[r2SCAN] YAuIn3 [I4mm]: nearest neighbours (Au–In) = 2.61 Å, nearest neighbours (Y–Au) = 3.30 Å
[r2SCAN] Cu4OF6 [P1, no. 1]: volume = 11 Å³/atom
[r2SCAN] Sm2Cu2In [P4/mbm, no. 127]: interband ε2 (3 eV) = 13, interband ε2 (5 eV) = 6.0
[r2SCAN] Pt8Ga3Ge [Pm]: states at Fermi level with spin-orbit coupling = 0.33 per eV per atom
[r2SCAN] CeNiP [P63/mmc, no. 194]: electrons per atom (filled shells, P 3p) = 3.8, band centre from the Fermi level (filled shells, P 3p) = -3.72 eV
[r2SCAN] Ba3InAlGe2 [Imm2, no. 44]: plasma frequency = 2.06 eV, rms Fermi velocity = 3.66 ×10⁵ m/s, resistivity times mean free path = 45.3 ×10⁻¹⁶ Ω m², lowest plasma frequency = 0.63 eV, highest plasma frequency = 2.86 eV, resistivity times mean free path along best axis = 24.2 ×10⁻¹⁶ Ω m²
[r2SCAN+rVV10] La2Sb [P4/nmm, no. 129]: net magnetic moment = 0.2 μB/atom
[r2SCAN] Na2NpHfN4 [P2/m, no. 10]: electron mass (along b) = 1.6 m_e, electron mass (at 7° from the normal to the bc plane) = 6.2 m_e, electron mass (at 7° from c) = 29 m_e
[r2SCAN+rVV10 shifted to the HSE06 gap] C18H11F [P21]: refractive index at long wavelengths = 2.13, electronic permittivity = 4.52, refractive index at 589 nm = 2.54, birefringence at long wavelengths = 1.103, birefringence at 589 nm = 1.744, onset of direct absorption at 1 per μm = 2.34 eV
[r2SCAN] Sc6Fe2Bi [Immm]: resistivity times mean free path along worst axis = 64.8 ×10⁻¹⁶ Ω m², spin polarisation of current = 8 %
[r2SCAN] PaUSbN2 [I4mm, no. 107]: mean Bader charge (Pa) = 2.30 e, mean Bader charge (U) = 2.05 e, mean Bader charge (Sb) = -1.24 e, mean Bader charge (N) = -1.56 e
[r2SCAN] LaCu2Si [P63/mmc, no. 194]: plasma frequency = 4.18 eV, rms Fermi velocity = 5.68 ×10⁵ m/s, resistivity times mean free path = 17.3 ×10⁻¹⁶ Ω m², lowest plasma frequency = 3.40 eV, highest plasma frequency = 4.52 eV, resistivity times mean free path along best axis = 15.9 ×10⁻¹⁶ Ω m²
[r2SCAN+rVV10] K2HgSnS4 [C2]: electrons per atom (filled shells, Sn 5p) = 2.0, electrons per atom (filled shells, S 3p) = 4.9, band centre from the valence band top (filled shells, S 3p) = -1.80 eV
[r2SCAN shifted to the HSE06 gap] Sr2GaAlS5 [Cmc21]: onset of direct absorption at 1 per μm = 3.44 eV, theoretical onset above band gap = 0.34 eV, onset of direct absorption at 10 per μm = 4.35 eV, direct absorption at 589 nm = 0.00 per μm, efficiency of an ideal solar cell 0.5 μm thick by direct absorption = 1.6 %
[r2SCAN] Ca2UH8 [Immm, no. 71]: formation energy = -0.5 eV/atom
[r2SCAN] K3Li2RuF9 [P-3m1]: mean Bader charge (K) = 0.90 e, mean Bader charge (Li) = 0.92 e, mean Bader charge (Ru) = 2.17 e, mean Bader charge (F) = -0.74 e
[r2SCAN] CoCu14Ga [Amm2]: states at the Fermi level = 0.32 per eV per atom
[r2SCAN+rVV10] Ca6NiSb2 [P-62m, no. 189]: volume = 29 Å³/atom
[r2SCAN] Y2MgRu2 [P4/mbm, no. 127]: resistivity times mean free path along worst axis = 32.8 ×10⁻¹⁶ Ω m², spin polarisation of current = 3 %
[r2SCAN] YTa2Fe2 [I4/mmm, no. 139]: log moment slope with log volume = 6.95, hydrostatic bulk modulus = 120 GPa
[HSE06] YbAuAs [P63/mmc, no. 194]: theoretical band gap with spin-orbit coupling = 0.00 eV
[r2SCAN+U] K2FeP2O6 [C2/m, no. 12]: net magnetic moment = 0.0 μB/atom
[r2SCAN] BaZn9Al2 [I41/amd, no. 141]: interband ε2 (0.5 eV) = 111, interband ε2 (0.75 eV) = 71, interband ε2 (1 eV) = 60, interband ε2 (1.25 eV) = 57, interband ε2 (1.5 eV) = 53, interband ε2 (2 eV) = 34
[r2SCAN] La2TiP2N6 [R-3m]: density = 5.62 g/cm³
[r2SCAN+rVV10] La6Co2Pt [P-31m]: elastic constant (C11) = 47.6 GPa, elastic constant (C12) = 19.5 GPa, elastic constant (C13) = 11.9 GPa, elastic constant (C33) = 28.1 GPa, elastic constant (C44) = 3.0 GPa, elastic constant (C15) = 2.9 GPa
[r2SCAN] In2Ga [C2/m]: mean Bader basin volume (In) = 25.1 Å³, mean Bader basin volume (Ga) = 21.3 Å³
[r2SCAN] Cs3SrCu2(SCN)7 [I-42m, no. 121]: hole mass (in the ab plane) = 8.4 m_e
[r2SCAN+SOC] Hg2CdGeF6 [C2/m, no. 12]: valence spin splitting = 0.00 meV, valence spin splitting coefficient α = 0.00 eV Å, conduction spin splitting = 0.00 meV, conduction spin splitting coefficient α = 0.00 eV Å
[r2SCAN] HfPd14Al [P4/mmm]: mean interband ε2 from 800 to 2500 nm = 46
[r2SCAN+rVV10] Tl5Mg3Cl12 [P-62m, no. 189]: states at Fermi level with spin-orbit coupling = 0.25 per eV per atom
[r2SCAN+rVV10] PTeS3 [P21/c, no. 14]: elastic constant (C44) = 13.3 GPa, elastic constant (C55) = 14.0 GPa, elastic constant (C66) = 9.9 GPa, elastic constant (C15) = -2.6 GPa, elastic constant (C25) = -6.5 GPa, elastic constant (C35) = 1.0 GPa
[r2SCAN] Pd2AgSn8 [C2/m]: states at the Fermi level = 0.41 per eV per atom